Compound	Symmetry	System	Theory	Remark	Result
CHCC(a) → CH(a) + C2(a) at the Al-terminated Al₃Ti(110) surface	-	-	r2SCAN+rVV10//rev-vdW-DF2	the same calculation in rev-vdW-DF2 missed its lab check	reaction barrier measured from the adsorbed reactant 1.76 eV
rutile-type TiO₂–SnO₂ superlattice with (001) interfaces	-	5 and 1 cation planes in turn, stress-free, space group Cmcm, the ideal rutile cell's axes a ≤ b	PBEsol	not checked against measurements; the rutile cell can't hold a distortion that may lower it	cell length a 4.629 Å; lattice parameter b 4.629 Å; lattice parameter c 2.988 Å; Vf.u. 32.01 Å^3; maximum deviation of the cell angles from 90° 0.3 °
T-phase (P42/nmc) Hf₀.₅Zr₀.₅O₂ (110) film with 8 layers of metal ions and vacuum on both sides	-	indexed with a = 3.6 Å, b = 3.6 Å, c = 5.2 Å, alternating Hf/Zr layers, coverage of 2 H₂O per 26 Å² surface cell on each side	LDA on r2SCAN+rVV10 geometries	not checked against measurements	E(parent bulk) − E(monoclinic P21/c bulk) 84.7 meV per cation
Si₀.₅Ge₀.₅(100)(2×1) at 1 ML H coverage (one H on each dimer atom)	-	reaction aniline → NHPh* + H* (by N-H scission, opening one of the surface's Si-Ge bonds), lateral cell area: 1.22 nm²	r2SCAN+rVV10	one random arrangement of the alloy	length of the new H-Ge bond in the product 1.53 Å; length of the new N-Si bond in the product 1.73 Å
an isolated pair of neutral P and Zr atoms	-	lowest electronic state found, relative to the separate atoms	scalar-relativistic MP2	not checked against measurements	interaction energy at a separation of 0.6 Å 657.5 eV; interaction energy at a separation of 0.7 Å 406.2 eV; interaction energy at a separation of 0.8 Å 265.4 eV; interaction energy at a separation of 0.9 Å 174.4 eV; interaction energy at a separation of 1 Å 113.3 eV; interaction energy at a separation of 1.1 Å 72.31 eV
crystalline germanium (Fd-3m) with 6.8×10²⁰ cm⁻³ of indium impurities occupying 1.56% of the lattice sites	-	neutral dopants arranged periodically, fixed undoped r2SCAN cell, without spin-orbit interaction, Ec evaluated at L	HSE06 on r2SCAN geometries	this method missed its lab check	optical bandgap increase with EF lowered rigidly in the undoped host bands to give the same hole count 0.598 eV; Drude effective mass for an equal density of holes in the rigid bands of the undoped host 0.291 m₀; unscreened plasma energy of the undoped host in the rigid-band approximation at the same hole concentration 1.80 eV
Zr-site Al in amorphous Ni₅₀Zr₅₀	-	averaged over sites	RPBE on r2SCAN geometries	not checked against measurements; a learned potential made the glass; only 2 sites gave a value	substitutional formation energy referenced to bulk Al and bulk Zr -0.61 eV
a-InGaO (In:Ga = 3:1)	-	In atom (bonded to 6 O at 2.03 to 2.36 Å), quenched structure 3, no defects	r2SCAN	such values missed their lab check, which had only other elements; a learned potential made the glass	¹¹⁵In NMR quadrupolar coupling parameter C_Q -367 MHz; EFG asymmetry parameter η 0.05
a-InZnO (In:Zn = 2:1)	-	O atom (bonded to 3 In and 1 Zn at 2.02 to 2.26 Å), quenched structure 2, no defects	HSE06 on r2SCAN geometries	such values missed their lab check; a learned potential made the glass	nuclear quadrupole coupling constant C_Q of ¹⁷O 3.07 MHz
reduced-density amorphous InGaZnO₄ (ρ = 5.24 g cm⁻³)	-	O atom (bonded to 1 In and 2 Zn at 1.91 to 2.01 Å), quenched structure 6, no defects	r2SCAN	such values missed their lab check; a learned potential made the glass; the sign means little, as η is near 1	nuclear quadrupole coupling constant C_Q of ¹⁷O -4.64 MHz; EFG asymmetry parameter η 0.93
HfSn2	P6222	r2SCAN structure	PBEsol	-	ρ₀λ product along a (constant mean free path approximation) 15.1 ×10⁻¹⁶ Ω m²; ρλ along the c axis at constant λ 18.7 ×10⁻¹⁶ Ω m²; constant-mean-free-path ρλ (harmonic mean over the three principal axes) 16.1 ×10⁻¹⁶ Ω m²
hydroxylated α-Al2O3(0001), with 15.3 bridging OH per nm²	-	ordered monolayer of the silanetriol C11H26O4Si (O-H* + R-Si(OH)3 → O-Si(OH)2R* + H2O, R = 11-hydroxyundecyl), 3.41 molecules per nm², 2 per cell	rev-vdW-DF2	this kind of calculation missed its lab check; such tilts were far too large; the silanes aren't cross-linked	average tail tilt angle from the surface normal 49 °
SiCl₄ adsorbed on OH-terminated amorphous HfO₂ (6.7 OH nm⁻²)	-	molecular adsorption, coverage 0.84 nm⁻²	HSE06-D3//r2SCAN+rVV10	not checked against measurements; one small patch, and a learned potential made the glass; at best metastable, as a reacted form is lower in r2SCAN+rVV10	adsorption energy, negative when adsorption is favourable -1.66 eV
the reaction ring-C6* → chain-C6* on Al/Ni-terminated NiAl(110)	-	chain-C6: a chain of bare carbon atoms, ring-C6: a ring of bare carbon atoms	rev-vdW-DF2	-	TS bond distance of the cleaving C–C bond 1.98 Å; abs(ν_imag) at the TS, rigid slab 468 cm⁻¹; q_ads(TS), net Bader charge -2.83 e; zero-point energy contribution to the forward activation barrier -0.08 eV
a-InZnO (In:Zn = 5:1)	-	O atom (bonded to 3 In and 1 Zn; 2.88 Å from the defect) at an O vacancy (charge 0; the missing O was bonded to 4 In; nearest metals In at 1.8 Å, In at 2.0 Å, In at 2.8 Å, In at 2.8 Å and In at 3.7 Å)	LAK on r2SCAN geometries	such values missed their lab check; a learned potential made the glass; the structure isn't a minimum in HSE06; it may ionize in a larger cell; includes a lasting rearrangement of the glass	nuclear quadrupole coupling constant C_Q of ¹⁷O 4.80 MHz
c-Si	-	point defect Nbᵢ, charge +2, spin 3/2, about Td symmetry, nucleus: Si with 4 Si at 2.34 to 2.44 Å and 1 Nb at 2.49 Å, 2.49 Å from the atom with the most spin, mean of 4 alike	DD-PBE0 on HSE06 geometries	sensitive to the k-mesh; the isotropic part lacks core polarization	²⁹Si isotropic hf coupling (Axx + Ayy + Azz)/3 6.97 MHz; anisotropic ²⁹Si hyperfine constant b (A∥ = a + 2b) 0.25 MHz
amorphous SiO₂ with 4.1×10¹⁴ OH/cm²	-	bis(tert-butylimido)bis(dimethylamido)molybdenum adsorbed on a full inhibitor layer of trimethoxy(propyl)silane (bound by Si(nPr)(OMe)3 + H* → SiC5H13O2* + CH4O; 2.8 per nm²), less one molecule per cell,, lateral cell area: 1.45 nm²	optB88-vdW//r2SCAN+rVV10	not checked against measurements; one patch of a glass that a learned potential made; the slab has a lower form	adsorption energy for molecular (undissociated) adsorption, negative if favorable -1.36 eV
reaction Ti(N(CH3)2)3Cp(g) + 2 SiHCl3(g) + 3 H2(g) → TiSi2(s) + 3 CH3NCH2(g) + 5/2 C2H4(g) + 6 HCl(g)	-	-	ωB97M-V with measured sublimation enthalpies and rev-vdW-DF2's formation energy of the solid	this method missed its lab check	reaction enthalpy ΔH at T = 298 K 7.64 eV
cubic Cu	Fm3̄m, #225	H adatom on the (100) surface, unreconstructed vicinal (9 1̄ 1) surface, steps along [011], terrace width 11.4 Å, one H per 7.6 Å of step length, H at a step site, bound to 2 step-edge and 2 terrace Cu atoms	PBEsol	converged only to about 0.04 eV	change in work function (Φ − Φ_clean) -0.01 eV
Ni	Fm-3m	interstitial N, ferromagnetic, most stable site, N next to 6 Ni, N taken from N2 gas	RPBE	this method missed its lab check on heats of solution	solution energy without ZPE correction 1.12 eV; solution energy E_sol including zero-point energy 1.15 eV
amorphous-phase HfF₄	-	reaction Hf(CH3)* + 3 F* → Hf vacancy + HfF3(CH3)(g) at a top Hf atom (originally bonded to 6 F), lateral cell area of 1.39 nm²	rev-vdW-DF2//r2SCAN+rVV10	not checked against measurements; one site of one small amorphous model	desorption energy of the volatile etch product 2.13 eV
CH₃CCH* → CH₃CC* + H* on the Si-terminated NiSi₂(111) surface	-	-	optB88-vdW//rev-vdW-DF2	the same calculation in rev-vdW-DF2 missed its lab check	reaction barrier measured from the adsorbed reactant 1.44 eV; transition-state energy referenced to the vapour-phase reactant -0.32 eV
H⁻ production by DEA to gas-phase YH₂(NH₂) with YH(NH₂) as the neutral fragment	-	-	r2SCAN-D4//ωB97X-D3(BJ)	not checked against measurements	thermochemical threshold Eth(0 K) 2.29 eV
orthorhombic Sn₂Zr	Fddd, #70	structure optimized with r2SCAN, axes chosen so that c > b > a	LAK + Boltzmann transport with a constant mean free path	not checked against measurements	transverse ordinary magnetoresistance Δρ/ρ0 (three-axis mean, B × mean free path = 100 T·nm) 0.93 %; transverse ordinary magnetoresistance Δρ/ρ0 (three-axis mean, B × mean free path = 1000 T·nm) 32 %; longitudinal orbital MR (three-axis average, field × mean free path = 100 T nm) 0.43 %; longitudinal orbital MR (three-axis average, field × mean free path = 1000 T nm) 13 %
CH3NHCH adsorbed on Si-terminated MnP-type RhSi(011) (axes b < a < c)	-	-	rev-vdW-DF2	-	nearest-neighbour C_ads–Si_surf distance 1.87 Å; intra-adsorbate C–H bond length 1.10 Å; longest carbon-nitrogen bond length in the adsorbate 1.45 Å; intra-adsorbate N–H bond length 1.03 Å
WOCl₄ adsorption complex on clean Ru(0001)	-	coverage 0.99 per nm², reacted: split into WOCl3 (on Ru) and Cl (on Ru), 1 W-Cl bond opened	r2SCAN+rVV10	-	net atomic (Bader) charge on the original adsorbate atoms -1.10 e; adsorbate-induced work function change 0.02 eV
bare AlN(101̄0) surface	-	etch step *NH2 + *NH → *N + NH3(g) (NH3 forming from NH2 and a neighbouring NH; once the site has reacted with 3 HF), lateral cell area of 0.93 nm²	rev-vdW-DF2//r2SCAN+rVV10	not checked against measurements; the initial surface may have a lower form	reaction energy to the separated products 4.52 eV; reaction energy to the adsorbed products, before desorption 2.63 eV
single layer of MoS₂ in which 8.6 S per nm² have been exchanged for Cl	-	lateral cell area of 1.40 nm²	r2SCAN+rVV10	a rebuilt layer, which a real surface needn't reach; from a provisional projection	ICOHP(Cl-Mo), mean for added Cl bonded to 3 Mo -2.24 eV; mean ICOBI per Cl–Mo bond, added Cl with 3 Mo neighbors 0.32
the gas-phase reaction BiF3 + NH3 → BiF2(NH2) + HF	-	-	transition-state theory on r2SCAN-D4//PBE0-D3(BJ)	not checked against measurements; the saddle lies below the separated products; the barrier from the reactants' complex may be much higher	log10 of the pseudo-first-order rate coefficient (s⁻¹) at 200 °C under 100 Pa of the co-reactant 0.6; log10 of the pseudo-first-order rate coefficient (s⁻¹) at 300 °C under 100 Pa of the co-reactant 1.8; log10 of the pseudo-first-order rate coefficient (s⁻¹) at 400 °C under 100 Pa of the co-reactant 2.6
the reaction NiCp2(g) + 1/2 Si2H6(g) → NiSi(s) + 2 CpH(g) + 1/2 H2(g)	-	-	rev-vdW-DF2	this method missed its lab check, putting depositions too far uphill	reaction energy (electronic) -2.18 eV; Gibbs free energy change at 200 °C for gaseous reactants and products each at 1 bar -2.65 eV; Gibbs free energy change at 300 °C for gaseous reactants and products each at 1 bar -2.77 eV; Gibbs free energy change at 400 °C for gaseous reactants and products each at 1 bar -2.88 eV
Pca2₁ Hf₀.₅Zr₀.₅O₂ with 12.5% Ti on the cation sites	-	σ = 0, Hf₁₄Zr₁₄Ti₄O₆₄ SQS (one configuration), homogeneous P reversal through Pbcm, O anions traversing the metal planes	r2SCAN+rVV10	-	mean anion shift relative to the cation sublattice 0.705 Å; path-averaged effective charge of an anion -2.03 e
gas-phase reaction W(NtBu)2(OMe)2 → W(NtBu)2(OMe) + OMe	-	-	ωB97M(2)//PBE0-D3(BJ)	not checked against measurements	bond-breaking enthalpy at 298 K 422.7 kJ mol⁻¹